We ran LDA on YSc2S3 [P-3m1] and found that its ΔH<sub>f</sub> is -2.2 eV atom⁻¹.
We ran PET-OMat-S (machine-learned potential) on Pd<sub>3</sub>Sn<sub>2</sub>S<sub>2</sub> [R-3m] and found that its ΔH<sub>f</sub> is -0.4 eV atom⁻¹.
When HfCo3B [Pm-3m] is calculated with r²SCAN, the ΔH<sub>f</sub> is -0.3 eV atom⁻¹.
When Pt<sub>4</sub>Si<sub>3</sub>Ge [R3m] is calculated with PBEsol, the ΔH<sub>f</sub> is -0.5 eV atom⁻¹.
When Ga4PAs2Sb [Pmm2] is calculated with HSE06 (remark: doubtful: it includes the strain energy of another functional's geometry), the ΔH<sub>f</sub> is -0.4 eV atom⁻¹.
When Ti2Ga3N5 [Imm2] is calculated with PET-MAD-S 1.6 (machine-learned potential), the ΔH<sub>f</sub> is -1.0 eV atom⁻¹.
When Pt<sub>2</sub>Si<sub>3</sub> [P6<sub>3</sub>/mmc] is calculated with rev-vdW-DF2, the ΔH<sub>f</sub> is -0.5 eV atom⁻¹.
We ran BEEF-vdW on HfRhCuSi<sub>2</sub> [I-4m2] and found that its ΔH<sub>f</sub> is -0.6 eV atom⁻¹.